At the optB88-vdW//r2SCAN+rVV10 level, the reaction O-H* + Ru(EtCp)2 → O-Ru(EtCp)* + EtCpH (Ru(EtCp)2 = bis(ethylcyclopentadienyl)ruthenium) at a full inhibitor layer of acetylacetone (enol) (bound by Hacac + OH* → C5H7O2* + H2O; 3.6 per nm²) on a-Al2O3 slab with 7.2 surface OH per nm² (in-plane cell area 1.11 nm²) (remark: not checked against measurements; from a constrained structure, not a true saddle; one patch of a glass that a learned potential made; the slab has a lower form) shows a ΔE‡ relative to the separated reactants of 3.55 eV and a shift of the transition-state energy by the inhibitor, inhibited less uninhibited surface, each at its best site of 3.02 eV.
According to HSE06-D3(BJ)//r2SCAN+rVV10, the reaction [C4H9S]* + MoO2Cl2 → Cl* + [C4H9S]MoO2Cl at a full inhibitor layer of butanethiol (bound by BuSH + OH* → C4H9S* + H2O; 4.1 per nm²) on amorphous WO3 with an OH density of 4.1 nm⁻², as a model of native W oxide (in-plane cell area 1.46 nm²) (remark: not checked against measurements; from a constrained structure, not a true saddle; one patch of a glass that a learned potential made) has a ΔE‡ relative to the separated reactants of 0.31 eV and a transition-state energy relative to the adsorbed state of 1.18 eV.
At the optB88-vdW//r2SCAN+rVV10 level, the reaction Mo(PhEt)2 → Mo(PhEt)* + PhEt* (Mo(PhEt)2 = bis(ethylbenzene)molybdenum) at a full inhibitor layer of trimethoxy(propyl)silane (bound by Si(nPr)(OMe)3 → SiC5H13O2* + CH3O*; 1.7 per nm²) on bare TiN(100) (1.78 nm² cell) (remark: not checked against measurements; from a constrained structure, not a true saddle) shows a ΔE‡ relative to the separated reactants of 3.92 eV, a transition-state energy relative to the adsorbed state of 4.77 eV and a shift of the transition-state energy by the inhibitor, inhibited less uninhibited surface, each at its best site of 4.08 eV.
According to optB88-vdW//r2SCAN+rVV10, the reaction O-[C3H9Si]* + Ru(EtCp)2 → O-Ru(EtCp)* + [C3H9Si]EtCp (Ru(EtCp)2 = bis(ethylcyclopentadienyl)ruthenium) at a full inhibitor layer of (dimethylamino)trimethylsilane (bound by SiMe3(NMe2) + H* → SiC3H9* + C2H7N; 2.8 per nm²), less one molecule per cell, on a-SiO2 slab with 4.1 surface OH per nm² (in-plane cell area 1.45 nm²) (remark: not checked against measurements; a higher saddle may lie on the way; from a constrained structure, not a true saddle; one patch of a glass that a learned potential made; the slab has a lower form) has a ΔE‡ relative to the separated reactants of 2.83 eV and a transition-state energy relative to the adsorbed state of 3.86 eV.